{"formula": "Sb2Te3", "case": "recoiling Te atom, tetradymite structure, bonded to 3 Sb, 140-atom cell at 0 K, at r2SCAN+rVV10's lattice, kicked along [-0.48 1 -0.52 -0.01], 46° from pointing at a bonded neighbour, on a line that passes 0.2 Å from the Te atom 4.3 Å ahead", "xc": "r2SCAN molecular dynamics", "remark": "not checked against measurements", "threshold displacement energy (for any lasting damage) [eV]": 13.7, "threshold displacement energy (for a Frenkel pair, not necessarily of the struck atom) [eV]": 13.7}